With rev-vdW-DF2, we obtain for adsorbed HI + adsorbed O → adsorbed OH + adsorbed I over W(110) a I-H distance in the transition state (breaking bond) of 1.77 Å, a H-O distance in the transition state (forming bond) of 1.65 Å, a magnitude of the transition state's imaginary frequency (rigid slab) of 511 cm-1, a net Bader charge on the adsorbate in the transition state of -1.07 e and a zero-point correction to the forward barrier of -0.03 eV. Calculations on an In atom (bonded to 4 O and 1 H; to 6 O without the defect; 2.17 Å from the defect) at an O vacancy holding two H (charge 0; as two H on metals; the missing O was bonded to 2 In and 1 Ga; nearest metals Ga at 1.9 Å, In at 2.3 Å, In at 2.3 Å, In at 3.5 Å and Zn at 4.0 Å) in amorphous InGaZnO4 of low density (4.75 g/cm³) with r2SCAN meta-GGA (remark: not checked against measurements; a learned potential made the glass; with the core hole its sign may differ) yield an initial-state In 1s binding-energy shift (relative to its element's mean in the defect-free film) of 0.43 eV and an initial-state In 1s binding-energy shift (relative to the same atom without the defect) of 0.55 eV. Calculations on the Al_Ga-N_i associate in GaN (gallium(III) nitride) (charge +2, spin 1/2, about C1 symmetry, nucleus: N with 1 N at 1.18 Å and 2 Ga at 2.06 to 2.12 Å, 1.18 Å from the atom with the most spin) with r2SCAN on HSE06 geometries (remark: in a test radical the isotropic part was over 25% off the all-electron value) yield an isotropic ¹⁴N hyperfine coupling a of 9.56 MHz and an axial ¹⁴N hyperfine coupling b (A∥ = a + 2b) of 16.4 MHz. With HSE06 hybrid DFT, we obtain for V_Ge in rutile germanium oxide (P42/mnm) (charge -2, spin 1, about Ci symmetry, nucleus: O with 3 Ge at 1.88 to 1.93 Å, 2.48 Å from the atom with the most spin, mean of 2 alike) a net p spin on the atom (in its PAW sphere) of 0.060 electrons. Calculations on interstitial C atom at an intrinsic stacking fault (ISF) on (111) in Ru (ruthenium metal) (Fm-3m) (most favorable bulk site taken as the zero of energy) with PBEsol on rescaled r2SCAN geometries (VASP) (remark: not checked against measurements) yield a site energy (2.3 Å from the fault's middle, beside 6 Ru) of 0.999 eV and a site energy (4.3 Å from the fault's middle, beside 6 Ru) of 0.094 eV. Calculations on interstitial H in a non-crystalline In-Ga-Zn mixed oxide (In:Ga:Zn = 2:1:2 by moles of metal) (independent structural model 5 with 161 atoms) with HSE06 + transition-state theory with r2SCAN prefactors (remark: a learned potential made the glass; the activation energy is too high, to judge by measurements) yield a log10 of the defect's diffusivity in cm²/s (charge +1, at 100 °C) of -20.3, a log10 of the defect's diffusivity in cm²/s (charge +1, at 200 °C) of -16.3, a log10 of the defect's diffusivity in cm²/s (charge +1, at 300 °C) of -13.7 and a log10 of the defect's diffusivity in cm²/s (charge +1, at 400 °C) of -11.9. With r2SCAN meta-GGA, we obtain for an O atom (neighbours In at 2.05 Å (which has 5 O), In at 2.11 Å (5 O), In at 2.14 Å (4 O); 3.02 Å from the defect) at an O vacancy (charge 0; the missing O was bonded to 1 In and 2 Ga; nearest metals In at 1.6 Å, Ga at 1.7 Å, Ga at 2.9 Å, In at 3.1 Å and Zn at 3.4 Å) in amorphous In-Ga-Zn-O (In:Ga:Zn = 1:2:1) (remark: such values missed their lab check; a learned potential made the glass; includes a lasting rearrangement of the glass) a quadrupole coupling C_Q of ¹⁷O of 6.09 MHz and a field-gradient asymmetry η of 0.42. With r2SCAN meta-GGA, we obtain for polar orthorhombic (Pca21) HfO2 with Se on 6.25% of the anion sites (unclamped Hf32O60Se4 supercell, homogeneous polarization inversion via centrosymmetric Pbcm, O shifting across the cation planes) (remark: not checked against measurements) a switching barrier of 80.6 meV per formula unit, an energy of the reversed state relative to the start, with the dopants left in place of 0.1 meV per formula unit and a spontaneous polarization (half the charge switched along c) of 51.5 μC/cm².